[r²SCAN+rVV10] bare TiN(100) surface, reaction [CHO2]* + Mo(CO)6 → [CHO2]Mo(CO)5* + CO at a full inhibitor layer of HCOOH (bound by HCOOH → CHO2* + ½ H2; 5.6 per nm²), less one molecule per cell,, simulation cell cross-section 1.78 nm² (remark: not checked against measurements): reaction energy (from the separated reactants to the adsorbed products) = 0.22 eV, reaction energy (from the separated reactants to the separated products) = 0.49 eV
[transition-state theory on optB88-vdW//r²SCAN+rVV10] Si(100)-(2×1), with one H on each dimer atom, reaction MoO2Cl2 → MoOCl2* + O*, 1.18 nm² cell, gas at 10 Pa (remark: r2SCAN+rVV10 missed its lab check on sticking probabilities; a lower, reacted state exists; a spin crossing wasn't calculated; a structure isn't fully relaxed; the path was followed in a higher electronic state; the product can fall back, so it assumes a further step that takes 1 s; with estimated vibrations): log10 of the net rate per site in s⁻¹, ignoring competing reactions (150 °C) = -8.1, log10 of the net rate per site in s⁻¹, ignoring competing reactions (250 °C) = -6.6, log10 of the net rate per site in s⁻¹, ignoring competing reactions (350 °C) = -6.3, log10 of the net rate per site in s⁻¹, ignoring competing reactions (450 °C) = -7.1
[optB88-vdW//r²SCAN+rVV10] bare Ru(10-10), HfCl4 adsorbed on a full inhibitor layer of (dimethylamino)trimethylsilane (bound by SiMe3(NMe2) → SiC5H14N* + ½ H2; 2.2 per nm²), less one molecule per cell,, 0.92 nm² cell (remark: not checked against measurements; its electronic state is in doubt; r2SCAN+rVV10's magnetism here may be an artefact): molecular adsorption energy (negative if bound) = -3.18 eV
[transition-state theory on optB88-vdW//r²SCAN+rVV10] amorphous HfO2 with 6.7 OH per nm², carrying the product of O-H* + CoCp2 → O-Co(C5H5)* + CpH, H2 adsorbed, 1.19 nm² cell, gas at 10 Pa (remark: not checked against measurements; one patch of a glass that a learned potential made; the precursor's own reaction is doubtful; the reference surface relaxed to a lower form): log10 of the equilibrium fractional coverage by the intact molecule, ignoring reactions (250 °C) = -7.3